DFT results

Within r2SCAN+rVV10, Li replacing Hf in 1T-hafnium(IV) sulfide [P-3m1, no. 164] is found to have a shortest Li–S separation, defect charge +1 of 2.31 Å, an off-center displacement of Li (charge state +1) of 0.53 Å, a shortest Li–S separation, defect charge -1 of 2.37 Å, an off-center displacement of Li (charge state -1) of 0.46 Å, a shortest Li–S separation, defect charge -3 of 2.60 Å and an off-center displacement of Li (charge state -3) of 0.02 Å.
Li replacing Mo in 3R-moly disulfide was studied in DD-RSH-CAM, where its shortest Li–S separation, defect charge -3 equals 2.46 Å and its off-center displacement of Li (charge state -3) equals 0.02 Å.